| formula | symmetry | system | method | remark | result |
|---|---|---|---|---|---|
| GeSiCSn(11-20) slab | R3m, #160 | 7.5 Å film | PET-OMAD-S (machine-learned potential) | - | E_surf 1.19 J/m^2 |
| WSSe | R3m, #160 | isolated sheet, 1 layer | DFT-LDA | doubtful | VBM depth below vacuum 6.02 eV |